First-principles data

formula & space group & method & remark & result \\
\hline
PrNiZn & P-62m & r2SCAN & - & reflectance at a wavelength of 450 nm 57 %; reflectance at a wavelength of 550 nm 60 %; reflectance at a wavelength of 633 nm 53 %; reflectance at a wavelength of 650 nm 53 % \\
Cr2MnIr9 & P-1 & r2SCAN & - & size of the spin moment per chromium atom with spin-orbit interaction included 2.50 Bohr magnetons; size of the spin moment per manganese atom with spin-orbit interaction included 3.37 Bohr magnetons \\
CrNpMoO$_6$ & #163 & r2SCAN+U & - & closest Cr–O contact distance 1.98 angstrom; closest Np–O contact distance 2.08 angstrom; closest Mo–O contact distance 2.13 angstrom \\
SrNb$_2$As$_2$ & #139 & r2SCAN & - & unscreened free-carrier plasma energy ħω_p 3.88 eV; smallest principal value of unscreened ħω_p 2.18 eV; energy of the lowest-lying plasmon 16.62 eV; solar-weighted absorptance of an optically thick sample 54 %; visible light transmission (VLT) through a 10 nm film 29 %; hyperbolic window width 0.36 eV \\
Mn$_4$AlGeC$_2$ & #187 & r2SCAN & - & manganese 3d occupation number per atom 5.7; occupied Mn 3d band center relative to the Fermi level -2.99 eV; aluminum 3p occupation number per atom 2.4; occupied Al 3p band center relative to the Fermi level -3.90 eV; germanium 4s occupation number per atom 1.5; occupied Ge 4s band center relative to the Fermi level -9.55 eV \\
KCu$_2$(SO$_4$)$_2$(OH)·H$_2$O & #8 & r2SCAN & - & conduction-band density-of-states effective mass 24 m₀; electron effective density of states (Nc) at 300 K 2.9e+21 cm⁻³; CB1–CB2 separation within the CBM spin channel 3.47 eV; m$_h$ 8.1 m₀; hole DOS effective mass 7.8 m₀; N$_v$ at 300 K 5.5e+20 cm⁻³ \\
La2RuRhP2O2 & P-4m2 & r2SCAN & - & formation enthalpy -2.29 eV/atom \\
Hf2FeP2 & P63/mmc & r2SCAN & - & computed bandgap energy 0.00 eV \\
La2MnZn3Ge4 & P-4m2 & r2SCAN & - & G-modulus 36.7 GPa; E 95.1 GPa; Poisson's ratio (μ) 0.29; mass density 6.85 g/cc; bulk modulus of elasticity 76.6 GPa; elastic anisotropy index Aᵁ 0.37 \\
Zr$_2$Rh$_3$Ir$_3$ & #47 & r2SCAN & metallic, and in good metals electrons carry most of the heat & Pugh ratio (K/G) 1.80; longitudinal sound velocity 5.58 km s⁻¹; shear wave velocity 3.15 km s⁻¹; v$_m$ 3.50 km s⁻¹; Debye temperature θ$_D$ 420 K; lower limit of lattice thermal conductivity 1.1 W/(m·K) \\
NiPdPt2 & P4/mmm & r2SCAN & - & incompressibility 230 GPa \\
Tl$_3$CaCd$_2$F$_9$ & #164 & r2SCAN & - & atomic volume 17.3 Å^3/atom \\
CsK$_2$InAs$_2$ & #72 & r2SCAN+rVV10 & - & energy above the convex hull 51 meV/atom; atomization energy per atom 2.48 eV/atom; mass density 3.65 g/cc \\
VO$_2$F & #9 & r2SCAN & - & electron effective mass m* parallel to the reciprocal axis a* 1.2 m₀; electron effective mass along [010] 4.8 m₀ \\
Ag$_2$CdSiTe$_3$Se & #8 & HSE06 & - & computed bandgap energy 1.14 eV \\
Pt$_5$SnP & #123 & r2SCAN & - & ω$_p$ 4.16 eV; root mean square (RMS) electron velocity on the Fermi surface 5.61 ×10⁵ m/s; ρλ 17.1 ×10⁻¹⁶ Ω m²; minimum plasma energy ħω_p 3.88 eV; max. plasma freq. 4.68 eV; resistivity × MFP along the best axis 13.3 ×10⁻¹⁶ Ω m² \\